DFT results

We ran r2SCAN meta-GGA on CuAg₂SbTe₄ (space group I4̄2m, no. 121) (+2% [100] uniaxial strain, lateral dimensions fixed) and found that its average nearest-neighbor distance is 2.674 Å, its shortest bond length from Cu to its first coordination sphere is 2.597 Å and its longest Cu–neighbour distance in the first coordination sphere is 2.597 Å.
We ran DFT-LDA on Hf₄N (space group Pm3̄m, no. 221) and found that its near-Fermi-level density of states (DOS, window half-width ≈ 0.2 eV) is 0.761 states/eV per atom.